Computed values

## surface reaction Rh(CH2CHCH2)(CO)2_ads → Rh(CH2CHCH2)(CO)_ads + CO_ads on Rh(211) with an O precoverage of 7.5 × 10¹⁴ atoms/cm², 1.07 nm² cell
harmonic transition-state theory on rev-vdW-DF2 results
remark: this method missed its lab check on clean surfaces' barriers; the layer rearranges into a higher form than its reference, and a lower one may exist; may be too fast, as any rise to the separated fragments isn't counted
log10 of the forward rate constant in s⁻¹ (200 °C): 10.3
log10 of the forward rate constant in s⁻¹ (300 °C): 10.8
log10 of the forward rate constant in s⁻¹ (400 °C): 11.3
log10 of the reaction probability per collision from the gas (300 °C, if the layer doesn't block it): 0.0

## cleavage of Ti(CH3)Cl3* into Ti(CH2)Cl3* + H* on an Al3Ti(110) slab terminated by Al and pre-covered by 3.6 CH3CH(CH2)CH3 per nm², 1.4 nm² cell
harmonic transition-state theory on r²SCAN+rVV10//rev-vdW-DF2 results
remark: the same calculation in rev-vdW-DF2 missed its lab check on clean surfaces' barriers; a lower path may have been missed; may be too fast, as any rise to the separated fragments isn't counted
log10 of the forward rate constant in s⁻¹ (200 °C): -1.3
log10 of the forward rate constant in s⁻¹ (300 °C): 1.0
log10 of the forward rate constant in s⁻¹ (400 °C): 2.7
log10 of the reaction probability per collision from the gas (300 °C, if the layer doesn't block it): -10.8

## Al(CH3)3I(a) → Al(CH3)3(a) + I(a) on Al-terminated Al3Ta(110) predosed to a coverage of 8.6 C atoms/nm², 1.4 nm² cell
harmonic transition-state theory on rev-vdW-DF2 results
remark: this method missed its lab check on clean surfaces' barriers; the surface itself rearranges; the layer rearranges into a lower form than its reference; an adsorbate has partly split; the layer has a lower arrangement that the search missed; counts from the reactant's rearranged layer; may include a further rebuilding of the surface; the saddle is mainly another motion than the bond's breaking
log10 of the forward rate constant in s⁻¹ (200 °C): 10.9
log10 of the forward rate constant in s⁻¹ (300 °C): 11.1
log10 of the forward rate constant in s⁻¹ (400 °C): 11.4

## Langmuir–Hinshelwood step acac(a) + H2O(a) → Hacac(a) + OH(a) over Ir(100), Hacac: acetylacetone (enol), acac: acetylacetonate
harmonic transition-state theory on r²SCAN+rVV10//rev-vdW-DF2 results
remark: the same calculation in rev-vdW-DF2 missed its lab check on barriers
log10 of the forward rate constant in s⁻¹ (200 °C, per site at unit coverages): 5.4
log10 of the forward rate constant in s⁻¹ (300 °C, per site at unit coverages): 6.3
log10 of the forward rate constant in s⁻¹ (400 °C, per site at unit coverages): 7.0
log10 of the backward rate constant in s⁻¹ (300 °C, per site at unit coverages): 5.1

## elementary step Si2H6* → SiH3SiH2* + H* on the Si-terminated (110) surface of Mo3Si at a preadsorbed Si coverage of 8.9 nm⁻², 1.35 nm² cell
harmonic transition-state theory on RPBE//rev-vdW-DF2 results
remark: the reactant is unbound in this method, so this means little
log10 of the forward rate constant in s⁻¹ (200 °C): 7.1
log10 of the forward rate constant in s⁻¹ (300 °C): 7.9
log10 of the forward rate constant in s⁻¹ (400 °C): 8.4

## reaction Ti(N(CH3)2)Cl2* → Ti(N(CH3)2)Cl* + Cl* on Si/Ti-terminated Ti5Si3(0001)
harmonic transition-state theory on RPBE//rev-vdW-DF2 results
remark: the program warned about an electronic state
log10 of the forward rate constant in s⁻¹ (200 °C): 7.0
log10 of the forward rate constant in s⁻¹ (300 °C): 7.9
log10 of the forward rate constant in s⁻¹ (400 °C): 8.6
log10 of the backward rate constant in s⁻¹ (300 °C, per site at unit coverages): 5.4

## the reaction Ru(CH2CHCH2)2(cod)* + O* → Ru(CH2CHCH2)(cod)* + CH2CHCH2O* on Ru(0001) precovered with 7.5 O per nm², 1.59 nm² cell, cod: 1,5-cyclooctadiene
harmonic transition-state theory on r²SCAN+rVV10//rev-vdW-DF2 results
remark: the same calculation in rev-vdW-DF2 missed its lab check on clean surfaces' barriers; the barrier may be too high, as the path starts above the reactants' lowest state; only an estimate, as no saddle converged; may be too fast, as any rise to the separated fragments isn't counted
log10 of the forward rate constant in s⁻¹ (200 °C, per site at unit coverages): -6.1
log10 of the forward rate constant in s⁻¹ (300 °C, per site at unit coverages): -2.7
log10 of the forward rate constant in s⁻¹ (400 °C, per site at unit coverages): -0.4

## H2O2(ad) → OOH(ad) + H(ad) on EtCp/Mo(110) (EtCp precoverage 2.3 × 10¹⁴ cm⁻²), 1.75 nm² cell
harmonic transition-state theory on r²SCAN+rVV10//rev-vdW-DF2 results
remark: the same calculation in rev-vdW-DF2 missed its lab check on clean surfaces' barriers; an adsorbed state may be short-lived; only an estimate, as no saddle converged; may be too fast, as any rise to the separated fragments isn't counted
log10 of the forward rate constant in s⁻¹ (200 °C): 13.0
log10 of the forward rate constant in s⁻¹ (300 °C): 13.1
log10 of the forward rate constant in s⁻¹ (400 °C): 13.1

## reaction NO* → N* + O* on Si/Ti-terminated C54-TiSi2(131) (axes a < b < c)
harmonic transition-state theory on optB88-vdW//rev-vdW-DF2 results
remark: the same calculation in rev-vdW-DF2 missed its lab check on barriers
log10 of the forward rate constant in s⁻¹ (200 °C): 10.1
log10 of the forward rate constant in s⁻¹ (300 °C): 10.6
log10 of the forward rate constant in s⁻¹ (400 °C): 11.0
log10 of the backward rate constant in s⁻¹ (300 °C, per site at unit coverages): -17.7

## CH3C(CH2)NCCH3* → CH3CNC(CH2)CH2* + H* on Al/Cu-terminated θ-CuAl2(101)
harmonic transition-state theory on RPBE//rev-vdW-DF2 results
log10 of the forward rate constant in s⁻¹ (200 °C): 3.4
log10 of the forward rate constant in s⁻¹ (300 °C): 5.1
log10 of the forward rate constant in s⁻¹ (400 °C): 6.4
log10 of the backward rate constant in s⁻¹ (300 °C, per site at unit coverages): 5.2

## the reaction Si2H6* → SiH3SiH2* + H* on Si-terminated IrSi(011) (axes b < a < c) precovered with 5.1 F per nm², 1.57 nm² cell
harmonic transition-state theory on rev-vdW-DF2 results
remark: this method missed its lab check on clean surfaces' barriers; an adsorbed state may be short-lived; it may split as it lands
log10 of the forward rate constant in s⁻¹ (200 °C): 11.3
log10 of the forward rate constant in s⁻¹ (300 °C): 11.5
log10 of the forward rate constant in s⁻¹ (400 °C): 11.6

## surface reaction Al(CH3CH(CH2)CH3)Cl(ads) → AlCl(ads) + CH3CH(CH2)CH3(ads) on RuAl(110) with Al/Ru termination
harmonic transition-state theory on RPBE//rev-vdW-DF2 results
log10 of the forward rate constant in s⁻¹ (200 °C): 9.0
log10 of the forward rate constant in s⁻¹ (300 °C): 9.6
log10 of the forward rate constant in s⁻¹ (400 °C): 10.0
log10 of the backward rate constant in s⁻¹ (300 °C, per site at unit coverages): 8.3

## reaction HfCp(NH)Cl* → HfCp(NH)* + Cl* on Hf/N-terminated HfN(100)
harmonic transition-state theory on rev-vdW-DF2 results
remark: this method missed its lab check on barriers
log10 of the forward rate constant in s⁻¹ (200 °C): 4.7
log10 of the forward rate constant in s⁻¹ (300 °C): 6.1
log10 of the forward rate constant in s⁻¹ (400 °C): 7.1
log10 of the backward rate constant in s⁻¹ (300 °C, per site at unit coverages): 8.0

## reaction AlClI* → AlCl* + I* on Al-terminated D023-ZrAl3(110)
harmonic transition-state theory on rev-vdW-DF2 results
remark: this method missed its lab check on barriers
log10 of the forward rate constant in s⁻¹ (200 °C): 11.2
log10 of the forward rate constant in s⁻¹ (300 °C): 11.5
log10 of the forward rate constant in s⁻¹ (400 °C): 11.6
log10 of the backward rate constant in s⁻¹ (300 °C, per site at unit coverages): 11.5

## the reaction AlF2I* → AlFI* + F* on Al-terminated Ni2Al3(10-11)
harmonic transition-state theory on rev-vdW-DF2 results
remark: this method missed its lab check on barriers
log10 of the forward rate constant in s⁻¹ (200 °C): 6.6
log10 of the forward rate constant in s⁻¹ (300 °C): 7.8
log10 of the forward rate constant in s⁻¹ (400 °C): 8.6
log10 of the backward rate constant in s⁻¹ (300 °C, per site at unit coverages): 9.9
log10 of the reaction probability per collision from the gas (300 °C): 0.0

## reaction Ni(CH2CHCH2)(Cp)* → Ni(CH2CHCH2)* + (Cp)* on Ni-terminated δ-Ni2Si(100) (axes b < a < c) precovered with 1.9 CH2CHCH2 per nm², 1.05 nm² cell
harmonic transition-state theory on r²SCAN+rVV10//rev-vdW-DF2 results
remark: the same calculation in rev-vdW-DF2 missed its lab check on clean surfaces' barriers; the layer rearranges into a higher form than its reference, and a lower one may exist; an adsorbate's ring lies on the surface, and has nearly left its metal; may be too fast, as any rise to the separated fragments isn't counted
log10 of the forward rate constant in s⁻¹ (200 °C): 10.4
log10 of the forward rate constant in s⁻¹ (300 °C): 10.9
log10 of the forward rate constant in s⁻¹ (400 °C): 11.2